Computed values

1. the fcc Cu(111) / 7 atomic planes of Ta-terminated rock-salt TaN(111) / 3 atomic planes of bcc Ta(110) / fcc Cu(111) junction, listed from the bottom up, matched at 19:13:14:19 surface cells, strained by up to 3.9%, each crystal's close-packed rows turned from the last one's by 10° then 16° then 7°, the two leads aligned: DFT (PBEsol) (remark: the same calculation in r2SCAN missed its lab check; an idealized interface) Wad of the Cu(bottom)/TaN interface 4.26 J m-2, work of adhesion (between the TaN and the Ta) 5.11 J/m², Wad of the Ta/upper Cu interface 3.56 J m-2
2. B1 TiC (001)–FCC Ir (111) contact, stacking from bottom to top, 11:16 coincidence cell, strain ≤ 1%, close-packed rows rotated by 4° from one crystal to the next: r2SCAN meta-GGA (remark: this method missed its lab check; an idealized interface) work of adhesion per unit area for iridium atop TiC 2.94 J m-2
3. the L12 Al3Sc(111) / 7 atomic planes of N-terminated rock-salt TaN(111) / L12 Al3Sc(111) junction, listed from the bottom up, matched at 4:13:4 surface cells, strained by up to 2.1%, each crystal's close-packed rows turned from the last one's by 14° then 14°, the two leads aligned: r2SCAN meta-GGA (remark: this method missed its lab check; an idealized interface) Wad (TaN/upper Al3Sc) 1.62 J m-2
4. C54 TiSi2(001) / 4 atomic planes of bcc Ta(110) / bcc Mo(110) junction, stacked bottom to top, 6:15:16 surface unit cells, max. strain 4%, successive twists of 1° and 0° between close-packed directions, a < b < c setting: RPBE (remark: the same calculation in r2SCAN missed its lab check; an idealized interface) work of adhesion (between the lower TiSi2 and the Ta) 3.58 J/m², Wad of the Ta/upper Mo interface 4.51 J m-2
5. fcc Rh(001) / 4 atomic planes of rock-salt TiN(001) / fcc Rh(001) junction, stacking sequence from the bottom, 5:4:5 surface-cell match, coherency strain at most 0.3%, relative azimuthal rotation of close-packed rows between neighbours 27° then 27°: RPBE (remark: the same calculation in r2SCAN missed its lab check; an idealized interface) adhesion energy per unit area at the upper Rh/TiN interface 1.52 J m-2
6. hcp Ru(0001) / Ru2Al3(110) (Os2Al3 type) junction, stacking from bottom to top, 15:3 coincidence cell, strain ≤ 1.8%, close-packed rows rotated by 25° from one crystal to the next: r2SCAN meta-GGA (remark: this method missed its lab check; an idealized interface) work of adhesion of Ru2Al3 on Ru 4.06 J m-2